Q: What does r2SCAN+rVV10 give for Ta$_4$CuPtAl$_4$ (#38)?
A: The density of states within about 0.2 eV of the Fermi level is 0.513 states/eV per atom.

Q: What does HISS+SOC give for TaTiSi2C4 (P3m1)?
A: The density of states within about 0.2 eV of the Fermi level is 0.205 states/eV per atom.

Task: estimate the LDA (VWN) result for VMo (#65).
Answer: density of states within about 0.2 eV of the Fermi level 0.868 states/eV per atom, mean Fermi velocity 5.227 10⁵ m/s, Drude plasma energy (mean over directions) 7.421 eV and resistivity times mean free path, ρλ (mean over directions) 6.049 10⁻¹⁶ Ω m²

Task: estimate the DFT-PBEsol result for Sr$_2$Ga$_3$Al (#187) (remark: doubtful).
Answer: density of states within about 0.2 eV of the Fermi level 0.454 states/eV per atom

Task: estimate the hybrid DFT (HSE06) result for Pd$_2$AuIn$_3$ (#164).
Answer: density of states within about 0.2 eV of the Fermi level 0.220 states/eV per atom

Q: What does LAK give for TiMo$_2$TaSi$_4$ (#25) (-3% [010] uniaxial strain)?
A: The density of states within about 0.2 eV of the Fermi level is 0.442 states/eV per atom.

Q: What does HISS give for Hf$_2$GaSb$_3$ (#115) (1.5 GPa)?
A: The density of states within about 0.2 eV of the Fermi level is 0.269 states/eV per atom.

Task: estimate the DFT (LDA) result for TiCu$_2$Ir (#99) (keeping the TiCu$_2$Al lattice).
Answer: density of states within about 0.2 eV of the Fermi level 0.805 states/eV per atom and mean Fermi velocity 2.928 10⁵ m/s